Calculated properties

We ran optB88-vdW on the (110) surface of IrPt8 [I4/mmm] (11.7 Å film) and found that its surface energy σ is 2.15 J m⁻².
When a trigonal calcium copper sulfide CaCu₂S₂(112̄0) slab [P3̄m1, trigonal] (d_slab = 11.5 Å) is calculated with PBEsol, the surface energy σ is 0.68 J m⁻².
We ran EAM (force field) on a monoclinic Pt-Ag compound Pt₇Ag₅(0 0 1) slab [C2/m, monoclinic] (d_slab = 13.7 Å) and found that its surface energy σ is 2.21 J m⁻².
When an orthorhombic Y-Sc-Hf compound YSc₄Hf(1 1 0) slab [Amm2, orthorhombic] (d_slab = 8.3 Å) is calculated with HSE06 (remark: doubtful: it includes the strain energy of another functional's geometry), the surface energy σ is 1.42 J m⁻².
When a monoclinic barium titanium oxide BaTiO₃(0 0 1) slab [P2₁/m, monoclinic] (d_slab = 18.9 Å) is calculated with rigid-ion Morse (force field), the surface energy σ is 0.44 J m⁻².
We ran r2SCAN+SOC on a tetragonal tungsten molybdenum silicide WMo₄Si₃(1 0 1) slab [I4/mcm, tetragonal] (d_slab = 10.9 Å) (remark: doubtful: it includes the strain energy of another functional's geometry) and found that its surface energy σ is 2.42 J m⁻².
We ran LDA on a monoclinic Pd-Cu-In compound Pd₄CuIn(0 1 0) slab [C2/m, monoclinic] (d_slab = 7.6 Å) (remark: doubtful: it includes the strain energy of another functional's geometry) and found that its surface energy σ is 2.01 J m⁻².
When a tetragonal Ba-Mg-Au-Zn compound BaMg₂AuZn(1 0 0) slab [I4mm, tetragonal] (d_slab = 6.7 Å) is calculated with PET-OMat-S (machine-learned potential), the surface energy σ is 0.59 J m⁻².